compound; symmetry; method; result
CaSn5Se6; C2/m; r2SCAN+rVV10; "hole mass (at 10° from [10−1]) 0.12 m_e; hole mass (at 10° from [101]) 0.15 m_e; hole mass (along b) 0.31 m_e"
KNa4CuO2S; P4/mmm; r2SCAN; "hole mass (in the ab plane) 16 m_e; hole mass (along c) 6.8 m_e"
erbium oxysulphide (Er2O2S); P-3m1; r2SCAN; "hole mass (in the ab plane) 0.74 m_e; hole mass (along c) 5.9 m_e"
Sr3SbP; P21/c; r2SCAN+rVV10; "hole mass (along b) 0.86 m_e; hole mass (at 2° from the normal to the ab plane) 2.9 m_e; hole mass (at 2° from a) 6.9 m_e"
PtGa2Br8; C2/m; r2SCAN+rVV10; "hole mass (at 5° from a) 3.5 m_e; hole mass (along b) 11 m_e; hole mass (at 5° from the normal to the ab plane) 13 m_e"
Na3Ca2PaS6; C2/m; r2SCAN; "hole mass (at 4° from the normal to the bc plane) 2.0 m_e; hole mass (along b) 2.5 m_e; hole mass (at 4° from c) 3.8 m_e"
CsDyMgCl6; P312; r2SCAN+rVV10; hole mass (in the ab plane) 3.5 m_e
Tl2AgCo3F12; R-3m; r2SCAN+U; "hole mass (in the ab plane) 25 m_e; hole mass (along c) 8.1 m_e"
C6H4ClNO3; P21/c; r2SCAN+rVV10; "hole mass (along [10−1]) 1.9 m_e; hole mass (at 21° from the normal to the bc plane) 4.5 m_e; hole mass (along b) 15 m_e"
Ba2BiNbO6; R-3; r2SCAN; "hole mass (in the ab plane) 0.39 m_e; hole mass (along c) 0.53 m_e"
DyCo(CN)6·4H2O; Cmcm; r2SCAN+rVV10; "hole mass (along c) 2.9 m_e; hole mass (along a) 3.0 m_e; hole mass (along b) 24 m_e"
stannic pyrophosphate (SnP2O7); P-1; r2SCAN; "hole mass (at 13° from b) 4.7 m_e; hole mass (at 13° from the normal to the bc plane) 11 m_e; hole mass (at 6° from the normal to the ab plane) 17 m_e"
FrLaMnSe3; Cmcm; r2SCAN+rVV10; "hole mass (along a) 1.7 m_e; hole mass (along c) 4.4 m_e; hole mass (along b) 6.9 m_e"
C19H16F4O; P-1; r2SCAN+rVV10; "hole mass (at 25° from [1−10]) 4.9 m_e; hole mass (at 14° from [110]) 11 m_e"
NbP2Se6; P1; r2SCAN+rVV10; "hole mass (at 22° from the normal to the bc plane) 2.0 m_e; hole mass (at 22° from b) 3.9 m_e; hole mass (at 21° from [01−1]) 6.5 m_e"
NaScSn2F8; P-1; r2SCAN+rVV10; "hole mass (at 8° from c) 1.8 m_e; hole mass (at 5° from [1−10]) 3.5 m_e; hole mass (at 19° from [11−1]) 9.2 m_e"
Sr2YbPaO6; R-3m; r2SCAN; "hole mass (in the ab plane) 3.6 m_e; hole mass (along c) 3.6 m_e"
Ca2HfVO6; C2/m; r2SCAN+U; "hole mass (along b) 5.4 m_e; hole mass (along c) 9.8 m_e"
SrVF7; P21/m; r2SCAN; "hole mass (along b) 3.4 m_e; hole mass (at 19° from [10−1]) 8.5 m_e; hole mass (along [101]) 12 m_e"
Cs4AuBr3; Cmmm; r2SCAN+rVV10; "hole mass (along c) 2.4 m_e; hole mass (along b) 6.9 m_e; hole mass (along a) 18 m_e"
KBaY(BO3)2; R3m; r2SCAN; "hole mass (in the ab plane) 1.2 m_e; hole mass (along c) 42 m_e"
ordered RbBr0.625Cl0.375; R-3m; r2SCAN+rVV10; "hole mass (in the ab plane) 5.5 m_e; hole mass (along c) 12 m_e"
CaMn2As2; P-3m1; r2SCAN; "hole mass (in the ab plane) 0.34 m_e; hole mass (along c) 1.4 m_e"
Fe5Cr(PO4)6; R3; r2SCAN+U; hole mass (in the ab plane) 46 m_e